DFT results

HfSnS4 (Pmc2_1, No. 26)
functional: PET-OMAD-S+D3(BJ) (machine-learned potential)
softest optical mode frequency at q = 0 (negative if unstable): 29.93 cm⁻¹

Y2Pt2Sn (P4/mbm)
functional: PET-OMAD-S (machine-learned potential)
G_VRH: 38.45 GPa
modulus of elasticity (Hill average): 102.8 GPa
elastic stiffness coefficient c11: 145.8 GPa
elastic stiffness coefficient c12: 86.08 GPa
elastic stiffness coefficient c13: 85.66 GPa
elastic stiffness coefficient c33: 135.4 GPa

Au6CuIn2 (P4_2/mnm, No. 136)
functional: HSE06 hybrid DFT
N(E) within ~0.4 eV of E_F: 0.206 states/eV per atom

V2Al3 (P4_132, No. 213)
functional: r2SCAN meta-GGA
E_form: -0.2 eV atom⁻¹

In2Ga4P3Sb3 (P3m1)
functional: HSE06 hybrid DFT
calculated highest occupied to lowest unoccupied eigenvalue gap: 0.066 eV

CdZn6O7 (Imm2, No. 44), neutral O-site vacancy (site 2 of 4), 28-atom cell, chemical potentials of the pure elements
functional: vdW-DF2
remark: doubtful: it includes the strain energy of another functional's geometry
E_form: 3.9 eV

Nb2Cu (I4/mcm, No. 140)
functional: HSE06 hybrid DFT
remark: doubtful: it includes the strain energy of another functional's geometry
E_form: 0.2 eV atom⁻¹

diplatinum silicide (I4/mmm, No. 139), substitutional Co impurity at the Pt site, substitution level 1/16
functional: MACE-MPA-0 (machine-learned potential)
remark: doubtful: the cell's symmetry or starting geometry may have kept it from a lower structure
energy of substitution: 0.8 eV

Mo4C3 (R3m)
functional: N12
calculated band gap: 0.0 eV

SrAg2Al2 (I4/mmm), (100) surface, 8.7 Å film
functional: HISS
calculated band gap: 0.0 eV

LaRhSi2 (P21/m), neutral Rh-on-Si antisite (3-fold site), 32-atom cell
functional: r2SCAN+rVV10
N(E) within ~0.4 eV of E_F: 0.480 states/eV per atom

(100) Sc2MnRh3 surface (Cmmm, No. 65), 8.7 Å thick layer
functional: DFT (PBEsol)
magnetic moment: 0.7 μB per atom

Ta4CN (C2/m, No. 12), neutral H interstitial, 36-atom cell, chemical potentials of the pure elements
functional: PET-OMat-S (machine-learned potential)
E_form: 0.0 eV

(11-20) Ni2Ag2In5Bi surface (P3m1, No. 156), 6.8 Å thick layer
functional: DFT-LDA
N(E) within ~0.2 eV of E_F: 0.450 states/eV per atom

TaNbW2 (F-43m, No. 216), substitutional Pb impurity at the Nb site, substitution level 1/8
functional: DFT (PBEsol)
remark: doubtful
N(E) within ~0.4 eV of E_F: 0.681 states/eV per atom

cesium hexafluoroiridate(IV) (Fm-3m, No. 225), neutral F self-interstitial, 36-site supercell
functional: r2SCAN meta-GGA
N(E) within ~0.4 eV of E_F: 0.384 states/eV per atom
DOS spin polarization near E_F: -75.20 %
net spin magnetic moment per cell: 5 Bohr magnetons
largest single-site spin moment (m_max): 0.692 Bohr magnetons